DFT results

Crystal; Symmetry; Case; Functional; Remark; Result
W2MoVS8; Imm2; neutral S vacancy (site 4 of 4), 24-atom cell; r2SCAN+D3(BJ); -; "average nearest-neighbor outward relaxation at the defect site 0.035 angstrom; greatest distance moved by any host atom 0.133 angstrom"
ordered Cs0.5Rb0.5Te0.5Se0.5; P3m1, no. 156; neutral Se vacancy, 36-atom cell; PBEsol; -; "average nearest-neighbor outward relaxation at the defect site -1.340 angstrom; greatest distance moved by any host atom 1.340 angstrom"
MgZr3Rh4; R-3m, no. 166; neutral Mg antisite on the Rh site (14-fold site), 32-atom cell; r2SCAN; -; "average nearest-neighbor outward relaxation at the defect site 0.015 angstrom; greatest distance moved by any host atom 0.089 angstrom"
Na2PbCdCl6; R3, no. 146; neutral Cl vacancy (site 1 of 2), 30-atom cell; r2SCAN; -; "average nearest-neighbor outward relaxation at the defect site -0.050 angstrom; greatest distance moved by any host atom 0.478 angstrom"
ordered Cd0.75Zn0.25S0.25Se0.75; Pm, no. 6; neutral S antisite on the Se site (site 3 of 3), 32-atom cell; HSE06; -; "average nearest-neighbor outward relaxation at the defect site -0.086 angstrom; greatest distance moved by any host atom 0.090 angstrom"
Ag7Te3Se; Cm; neutral Te-on-Ag antisite (site 2 of 5), 33-atom cell; PBEsol; -; "average nearest-neighbor outward relaxation at the defect site 0.171 angstrom; greatest distance moved by any host atom 0.907 angstrom"
Al5BN3As3; P3m1; neutral B-on-Al antisite (site 1 of 5), 48-atom cell; r2SCAN; doubtful: the result may have an error that comes from the set-up or the analysis; average nearest-neighbor outward relaxation at the defect site -0.424 angstrom
W4Cr5; I4/mmm; neutral Cr vacancy (14-fold site), 27-atom cell; r2SCAN; -; "average nearest-neighbor outward relaxation at the defect site 0.004 angstrom; greatest distance moved by any host atom 0.083 angstrom"
nickel(II) diselenite; C2/c, no. 15; neutral O vacancy (site 1 of 3), 32-atom cell; HSE06; -; "average nearest-neighbor outward relaxation at the defect site -0.325 angstrom; greatest distance moved by any host atom 0.337 angstrom"
Ag5CuAl4; Pm, no. 6; neutral Ag vacancy (site 3 of 5), 40-atom cell; r2SCAN; -; "average nearest-neighbor outward relaxation at the defect site -0.064 angstrom; greatest distance moved by any host atom 0.145 angstrom"
PdSnS; Pca21, no. 29; neutral Sn antisite on the Pd site, 24-atom cell; r2SCAN; -; "average nearest-neighbor outward relaxation at the defect site 0.134 angstrom; greatest distance moved by any host atom 0.205 angstrom"
Ca2Au3Sn2; C2/m, no. 12; neutral Ca antisite on the Sn site (13-fold site), 42-atom cell; r2SCAN; -; "average nearest-neighbor outward relaxation at the defect site 0.025 angstrom; greatest distance moved by any host atom 0.209 angstrom"